formula	symmetry	theory	result
Co₃Al₂Si	#123	r²SCAN	states at the Fermi level per eV per atom of its element (Co 3d) 0.46; states at the Fermi level per eV per atom of its element (Al 3p) 0.16; states at the Fermi level per eV per atom of its element (Si 3p) 0.12
NiGeP	#31	r²SCAN	electrons per atom (filled shells, Ni 3d) 8.8; band centre from the Fermi level (filled shells, Ni 3d) -2.97 eV; electrons per atom (filled shells, Ge 4s) 1.5; band centre from the Fermi level (filled shells, Ge 4s) -8.51 eV; electrons per atom (filled shells, Ge 4p) 2.7; band centre from the Fermi level (filled shells, Ge 4p) -3.89 eV
CrFeAl₄	#123	r²SCAN	energy of formation -0.19 eV/atom
Ba2Mn2TiSi2O9(PO4)	P-1	r²SCAN+U	effective density of valence states at 300 K 3.7e+20 per cm³; distance to the next valence band of its spin 0.01 eV; distance to the valence top of the other spin 0.00 eV
LaPd₄In₆	#187	r²SCAN	bulk modulus 100 GPa
K₂Th₂PuTe₆	#12	r²SCAN+rVV10	site moments (Th) 0.08 μB; site moments (Pu) 5.36 μB
BaIn₄Sn₂	#65	r²SCAN	reflectance (450 nm) 65 %; reflectance (550 nm) 70 %; reflectance (633 nm) 70 %; reflectance (650 nm) 70 %
LaPtCu	P63/mmc	r²SCAN	quadrupole coupling size (Cu) 37.3 MHz; highest NQR line (Cu) 18.6 MHz
Mg₄ZnIn₃	#123	r²SCAN	energy of formation -0.11 eV/atom
GePS	Pnna	r²SCAN+rVV10	hole mass (along c) 0.66 m_e; hole mass (along b) 0.73 m_e; hole mass (along a) 1.0 m_e
Cu₂AgZn₃	#123	r²SCAN	interband ε2 (0.5 eV) 38; interband ε2 (0.75 eV) 21; interband ε2 (1 eV) 7.5; interband ε2 (1.25 eV) 3.4; interband ε2 (1.5 eV) 1.7; interband ε2 (2 eV) 0.79
Cu₄Au₃	#139	r²SCAN	energy of formation -0.02 eV/atom
SrRhC₂	#38	r²SCAN	nearest neighbours (C–C) 1.34 Å; nearest neighbours (Rh–C) 2.02 Å; nearest neighbours (Sr–C) 2.89 Å
W₆Mo₂Cr	#69	r²SCAN	mean interband ε2 from 800 to 2500 nm 26
RbNaCe₂S₄	#74	HSE06	calculated least direct gap 2.48 eV
Sc₂Mg₃Zn₂	#65	r²SCAN	electrons per atom (filled shells, Sc 3d) 2.2; band centre from the Fermi level (filled shells, Sc 3d) -1.30 eV; electrons per atom (filled shells, Zn 3d) 9.9; band centre from the Fermi level (filled shells, Zn 3d) -7.29 eV
Ti₂Cu₃Ga₃	#47	r²SCAN	field gradient Vzz (Ti) -0.45 ×10²¹ V/m²; field gradient's asymmetry (Ti) 0.68; quadrupole coupling size (Ti) 2.70 MHz; highest NQR line (Ti) 0.550 MHz
GaTaO₄	#33	r²SCAN	electrons per atom (filled shells, O 2p) 4.9; band centre from the valence band top (filled shells, O 2p) -2.37 eV
Hg3HfSe2F6	P-3m1	r²SCAN	energy of formation -2.31 eV/atom
Ba₂YPd₄Sn₃	#115	r²SCAN	permittivity at 633 nm (ε1) -3.1; permittivity at 633 nm (ε2) 9.6
CsRbTcI₆	#149	r²SCAN+rVV10	hole mass (along c) 13 m_e
Ba2H3Br	P-3m1	r²SCAN	elastic constant (C11) 63.4 GPa; elastic constant (C12) 21.5 GPa; elastic constant (C13) 16.9 GPa; elastic constant (C33) 50.8 GPa; elastic constant (C44) 18.7 GPa; elastic constant (C14) 8.8 GPa
La₂Au₂Sb	#127	r²SCAN+rVV10	electrons per atom (filled shells, Sb 5s) 1.7; band centre from the Fermi level (filled shells, Sb 5s) -9.40 eV; electrons per atom (filled shells, Sb 5p) 3.7; band centre from the Fermi level (filled shells, Sb 5p) -2.65 eV
TlTiSnCl6	C2/c	r²SCAN+U+rVV10	nearest neighbours (Ti–Cl) 2.38 Å; nearest neighbours (Sn–Cl) 2.67 Å; nearest neighbours (Tl–Cl) 3.12 Å
Li₂Pd(OH)₆·2H₂O	#14	r²SCAN+rVV10	nearest neighbours (O–H) 0.98 Å; nearest neighbours (Li–O) 1.92 Å; nearest neighbours (Pd–O) 1.99 Å
Mg2FeCoGe2	Ibam	r²SCAN	volume 16.0 Å³/atom
NiSbO₄	#74	r²SCAN+U	mean electron mass 3.00 m_e
NbOF₃	#71	r²SCAN+rVV10	mean electron mass 0.55 m_e
Ba₃Pt₂Sb₃	#63	r²SCAN+rVV10	states at the Fermi level per eV per atom of its element (Ba 5d) 0.14; states at the Fermi level per eV per atom of its element (Pt 5d) 0.23; states at the Fermi level per eV per atom of its element (Sb 5s) 0.011; states at the Fermi level per eV per atom of its element (Sb 5p) 0.29
Sc₄GaGeN₂	#187	r²SCAN	resistivity times mean free path along worst axis 90.2 ×10⁻¹⁶ Ω m²
Ra₂CuCl₆	#14	r²SCAN+U+rVV10	mean Bader charge (Ra) 1.66 e; mean Bader charge (Cu) 1.01 e; mean Bader charge (Cl) -0.72 e
CaAg₂P₄O₁₂	#125	r²SCAN shifted to the HSE06 gap	refractive index at 589 nm (across c) 1.68; refractive index at 589 nm (along c) 1.70